DFT results

Task: estimate the PBEsol result for Ag2ZnSiS4 in Pc (+3% uniaxial strain along [010]).
Answer: hole effective mass (harmonic mean over directions) 0.784 mₑ, strain energy 3.235 meV per atom and σ_uniaxial (tensile > 0) 1.793 GPa

Q: What does r2SCAN give for CaF2 in Fm-3m (+1.5% biaxial strain in the (110) plane)?
A: The hole effective mass (harmonic mean over directions) is 1.997 mₑ, the strain energy is 2.806 meV per atom and the average in-plane stress (tensile positive) is 2.190 GPa.

Q: What does r2SCAN+D3(BJ) give for C9H4IN3S2 in P21/c, no. 14?
A: The hole effective mass (harmonic mean over directions) is 7.023 mₑ.

Experimentally, unstrained SnS (orthorhombic, Pnma) has a hole mass of 0.95 m_e (density-of-states).
Task: estimate the rev-vdW-DF2 result for SnS in P21/m, no. 11 ((001) biaxial strain, ε = +1%).
Answer: hole effective mass (harmonic mean over directions) 0.151 mₑ, strain energy 1.254 meV per atom and average in-plane stress (tensile positive) 0.866 GPa

Task: estimate the MS2 result for Sr2Sc2O5 in P4/mmm, no. 123 (remark: doubtful).
Answer: hole effective mass (harmonic mean over directions) 1.162 mₑ

Q: What does r2SCAN give for Zn2STe in I-42d?
A: The hole effective mass (harmonic mean over directions) is 0.359 mₑ.

Task: estimate the rSCAN result for CaLa2HfO6 in P-6m2, no. 187 (remark: doubtful).
Answer: hole effective mass (harmonic mean over directions) 4.898 mₑ

Q: What does r2SCAN give for BaGe3O4 in P-62c, no. 190 ((10-10) biaxial strain, ε = +0.8%)?
A: The hole effective mass (harmonic mean over directions) is 0.841 mₑ, the strain energy is 0.606 meV per atom and the average in-plane stress (tensile positive) is 0.855 GPa.

Task: estimate the LDA result for NaAu3ZrTe4 in P-42m, no. 111.
Answer: hole effective mass (harmonic mean over directions) 0.562 mₑ

Task: estimate the PBEsol result for cotunnite HfO2 in Pnma (-3% biaxial strain in the (001) plane) (remark: doubtful).
Answer: hole effective mass (harmonic mean over directions) 1.151 mₑ

Q: What does r2SCAN give for Pb5S2SeTe2 in I4mm (+3% biaxial strain in the (110) plane, other dimensions held) (remark: doubtful)?
A: The hole effective mass (harmonic mean over directions) is 0.411 mₑ.

Task: estimate the r2SCAN+D3(BJ) result for C10H4N4S4 in P21/c, no. 14 (at 2 GPa) (remark: doubtful).
Answer: hole effective mass (harmonic mean over directions) 0.910 mₑ

Q: What does SCAN give for CsPF4 in C2 (remark: doubtful)?
A: The hole effective mass (harmonic mean over directions) is 5.426 mₑ.

Q: What does LDA give for Na2AgTlF6 in R3, no. 146 (remark: doubtful)?
A: The hole effective mass (harmonic mean over directions) is 6.121 mₑ.

Task: estimate the LDA result for MgCuInTe3 in Cm, no. 8.
Answer: hole effective mass (harmonic mean over directions) 0.200 mₑ

Task: estimate the rev-vdW-DF2 result for LuCuP2Se6 in P-31c.
Answer: hole effective mass (harmonic mean over directions) 1.173 mₑ